Computed values

zinc-blende BeTe(110)/tetragonal ZnSnP2(110) interface, fit 3
functional: r²SCAN+rVV10 with HSE06 band edges
remark: this method missed its lab check
valence offset (film less substrate): -0.03 eV
conduction offset (film less substrate): 0.64 eV

monoclinic Ga2Se3(010)/cubic Ar(100) interface
functional: r²SCAN+rVV10 with HSE06 band edges
valence offset (film less substrate): 5.23 eV
conduction offset (film less substrate): -3.13 eV

tetragonal Hf2Ge(101) covered by hexagonal AuSn(10-11)
functional: r²SCAN+rVV10
work of separation: 2.82 J/m²
shortest distance across: 2.58 Å
contact potential: 1.07 eV

rhombohedral LiNbO3(11-20) covered by C49 ZrSi2(001)
functional: r²SCAN+rVV10
remark: this method failed a lab check: work of separation
work of separation: 1.47 J/m²